First-principles data

a perfect crystal of hcp Ru, pulled normal to (30-31) at 0 K with the lateral lattice held and no shear, in its smallest cell, which allows no slip, tension positive
functional: r2SCAN
normal stress at 18% strain: 49.1 GPa
normal stress at 19.5% strain: 49.3 GPa
normal stress at 20.25% strain: 49.2 GPa
normal stress at 21% strain: 49.0 GPa
normal stress at 24% strain: 47.4 GPa
normal stress at 27% strain: 44.9 GPa

Zr substituting for Ni at the Σ5 (210)[001] symmetric tilt grain boundary in CsCl-type NiAl, one Zr atom per 0.37 nm² of boundary, pulled along its normal at 0 K with the lateral lattice held, 88-site bicrystal 5.7 Å across at its narrowest with boundaries 14 Å apart, strain counted from the clean bicrystal's length, tension positive
functional: r2SCAN
normal stress at 0% strain: -7.4 GPa
normal stress at 3% strain: -0.5 GPa
normal stress at 6% strain: 4.5 GPa
normal stress at 9% strain: 9.1 GPa

Σ9 (221)[1-10] symmetric tilt grain boundary in face-centred cubic Al with Hg replacing Al at the boundary, one Hg atom per 0.48 nm² of boundary, pulled along its normal at 0 K with the lateral lattice held, 80-site bicrystal 5.6 Å across at its narrowest with boundaries 14 Å apart, strain counted from the clean bicrystal's length, tension positive
functional: r2SCAN
remark: not fully relaxed; a rearranged structure's, as it has already given way in part
normal stress at 18.75% strain: 4.9 GPa
normal stress at 19.5% strain: 5.2 GPa
normal stress at 21% strain: 5.3 GPa
normal stress at 24% strain: 5.0 GPa
normal stress at 27% strain: 5.3 GPa

Sc substituting for Cu at the Σ5 (310)[001] symmetric tilt grain boundary in fcc Cu, one Sc atom per 0.20 nm² of boundary, pulled along its normal at 0 K with the lateral lattice held, 40-site bicrystal 3.6 Å across at its narrowest with boundaries 12 Å apart, strain counted from the clean bicrystal's length, tension positive
functional: RPBE
remark: not fully relaxed
normal stress at 23.25% strain: 10.6 GPa
normal stress at 24% strain: 9.9 GPa

perfect crystal of fcc Ir, pulled normal to (112) at 0 K with the lateral lattice held and no shear, in its smallest cell, which allows no slip, tension positive
functional: RPBE
normal stress at 0% strain: -0.1 GPa
normal stress at 3% strain: 16.3 GPa
normal stress at 6% strain: 28.4 GPa
normal stress at 9% strain: 36.7 GPa
normal stress at 12% strain: 41.6 GPa
normal stress at 15% strain: 43.9 GPa

(11-21)[1-100] symmetric tilt grain boundary in hcp Ti, pulled along its normal at 0 K with the lateral lattice held, 36-site bicrystal 5.1 Å across at its narrowest with boundaries 13 Å apart, 520 eV cutoff, strain counted from the clean bicrystal's length, tension positive
functional: PBEsol
remark: a lower structure of the boundary may exist; the cell's two boundaries interact
normal stress at 0% strain: 0.0 GPa
normal stress at 3% strain: 4.6 GPa
normal stress at 6% strain: 8.3 GPa
normal stress at 9% strain: 11.2 GPa
normal stress at 12% strain: 13.4 GPa
normal stress at 15% strain: 15.2 GPa